Task: estimate the scalar-relativistic r²SCAN result for a free pair of neutral scandium and copper atoms (lowest electronic state found, positive if the Cu end is positive).
Answer: μ(R = 0.5 Å) -0.59 D, μ(R = 0.6 Å) -3.59 D, μ(R = 0.7 Å) -4.47 D, μ(R = 0.8 Å) -5.07 D, μ(R = 0.9 Å) -5.52 D and μ(R = 1 Å) -5.74 D

Q: What does ωB97M-V without VV10//ωB97X-D3(BJ) give for gaseous Zr(OiPr)4 (name: tetraisopropoxozirconium)?
A: The permanent dipole moment is 0.45 D.